Gd-doped tetragonal (P42/nmc) Hf0.5Zr0.5O2 with Gd on 6.25% of cation sites and compensating vacancies on 1.56% of O sites, -3% biaxial strain relative to the polar phase's (001) plane, lowest-energy orientation for this phase, one Hf15Zr15Gd2O63 SQS cell
functional: r²SCAN+rVV10
remark: not checked against measurements
mean electronic dielectric constant: 4.89

tetragonal (P42/nmc) Hf0.5Zr0.5O2 doped with Mg on 3.12% of the cation sites, with compensating vacancies on 1.56% and uncompensated vacancies on 3.12% of the O sites, zero stress, one Zr16Hf15MgO61 special quasirandom structure (SQS)
functional: DFT (r2SCAN)
remark: not checked against measurements; the tetragonal cell is distorted, and is tetragonal only on average; the cell is held, and may deform if free
mean electronic dielectric constant: 5.32

Hf0.5Zr0.5O2 with the monoclinic P21/c structure, Yb acceptors on 18.8% of the cation sublattice, O-site vacancies (4.69%) providing charge compensation, zero stress, one Hf13Zr13Yb6O61 special quasirandom structure (SQS)
functional: r²SCAN+rVV10
remark: not checked against measurements; the monoclinic phase is strongly distorted
mean electronic dielectric constant: 4.50

Sc,Ta-codoped polar orthorhombic ZrO2 (Pca2₁) with 12.5% Sc and 12.5% Ta on the cation sites, zero stress, one Zr24Sc4Ta4O64 special quasirandom structure (SQS)
functional: DFT (LDA)
remark: not checked against measurements
mean electronic dielectric constant: 5.57

m-Hf0.5Zr0.5O2 (space group P21/c) with substitutional La at 6.25% and Ti at 3.12% of cation sites plus charge-compensating vacancies at 1.56% of O sites, zero stress, one Zr15Hf14La2TiO63 special quasirandom structure (SQS)
functional: DFT (LDA)
remark: not checked against measurements
mean electronic dielectric constant: 5.16

Lu,Nb-codoped polar orthorhombic ZrO2 (Pca2₁) with 3.12% Lu and 3.12% Nb on the cation sites, zero stress, one Zr30LuNbO64 special quasirandom structure (SQS)
functional: r²SCAN+rVV10
remark: not checked against measurements
mean electronic dielectric constant: 5.08

tetragonal (P42/nmc) ZrO2 with Y on 12.5% of the cation sites and compensating vacancies on 3.12% of the O sites, with the dopants clustered on neighbouring sites, σ = 0, Zr28Y4O62 supercell
functional: DFT (LDA)
mean electronic dielectric constant: 5.41

tetragonal HfO2 (P42/nmc) whose cation sites are 6.25% La and 6.25% Y and whose O sites are 3.12% vacant for charge compensation, zero stress, one Hf28La2Y2O62 special quasirandom structure (SQS)
functional: DFT (LDA)
remark: not checked against measurements; the tetragonal cell is distorted, and is tetragonal only on average
mean electronic dielectric constant: 5.10